Compound, Symmetry, System, Functional, Remark, Result, experimental value
NaCl, -, "(001) face, thickness t = 8.4 Å", PBEsol, -, E_vac − E_VBM 6.70 eV, NaCl (Fm-3m): ionisation energy = 8.54 eV (photoelectric threshold)
Ti3AlCrN5, Cm, -, LDA, -, net magnetic moment μ 0.11 Bohr magnetons per atom, -
O1-CoO2, P-3m1, "freestanding sheet, 3-layer", rev-vdW-DF2, -, net magnetic moment μ 0.27 Bohr magnetons per atom, -
Zn4TeSSe2, Pm, -, Stillinger-Weber (force field), -, volume 23.6 Å³ per atom, -
TaNbC2, R-3m, -, PBE, -, density of states within about 0.4 eV of the Fermi energy 0.326 states/eV per atom, -
WVS3Se, P3m1, -, PBE+D3(BJ), -, density of states within about 0.4 eV of the Fermi energy 0.337 states/eV per atom; spin polarization ratio near the Fermi energy -24.29 %; largest local spin magnetic moment μ_spin 0.605 Bohr magnetons, -
Cd5Sn, R32, "neutral v_Cd (next to 10 Cd and 2 Sn), cell size N_atoms = 24", PBEsol, doubtful, density of states within about 0.4 eV of the Fermi energy 0.359 states/eV per atom, -
ZnInAlO4, R3m, "(11-20) surface, 8.2 Å film", HSE03, -, calculated smallest direct gap 2.934 eV, -
Ta2O5, Cmmm, "(110) face, thickness t = 11.1 Å", PBE, -, E_vac − E_VBM 6.51 eV, -
InAlO3, R3c, "neutral In vacancy, 40-atom cell, from the pure elements", PET-OMat-S (machine-learned potential), -, formation energy E_f 7.57 eV, -
Ta, Im-3m, "(001) surface, 13.3 Å film", PBE, -, density of states within about 0.2 eV of the Fermi energy 0.985 states/eV per atom, -
GaAlPN, Pmm2, "neutral Ga_Al, cell size N_atoms = 32", RPBE, doubtful, density of states within about 0.4 eV of the Fermi energy 0.046 states/eV per atom, -
CuGaW2O8, C2/c, -, LDA, -, hole conductivity effective mass (directional harmonic mean) 2.177 m_e, -
WReO6, P4/mmm, -, PBE, -, lattice parameter along the a axis 3.814 Å; unit-cell parameter c 7.633 Å, -
YSc4N5, C2/m, "(100) face, thickness t = 18.8 Å", rev-vdW-DF2, -, electron affinity (EA) 3.83 eV, -
Al3InN4, P-43m, "neutral v_N, cell size N_atoms = 32", PBE, -, mean outward relaxation of the nearest neighbours around the defect 0.014 Å; largest host-atom relaxation distance 0.417 Å, -